Calculated properties

- KNdSiS4 (space group P21): G₀W₀@r²SCAN, before the exciton (remark: 4f levels left out) one-shot GW bandgap before subtracting the exciton binding energy 4.50 eV
- B2HfO6Sr (space group No. 148): G₀W₀@r²SCAN, before the exciton one-shot GW bandgap before subtracting the exciton binding energy 8.15 eV
- O23S6Sc4 (space group No. 1): G₀W₀@r²SCAN, before the exciton one-shot GW bandgap before subtracting the exciton binding energy 7.47 eV
- BrCl4Rb2Sb (space group No. 1): G₀W₀@r²SCAN, before the exciton one-shot GW bandgap before subtracting the exciton binding energy 5.54 eV
- KLiNaP (space group No. 216): G₀W₀@r²SCAN, before the exciton one-shot GW bandgap before subtracting the exciton binding energy 2.94 eV
- SrHCl (strontium hydride chloride) (space group No. 129): G₀W₀@r²SCAN, before the exciton one-shot GW bandgap before subtracting the exciton binding energy 6.42 eV
- K2HfS3 (space group C2/c): G₀W₀@r²SCAN, before the exciton one-shot GW bandgap before subtracting the exciton binding energy 4.10 eV
- O6SnTa2 (space group No. 15): G₀W₀@r²SCAN, before the exciton one-shot GW bandgap before subtracting the exciton binding energy 3.71 eV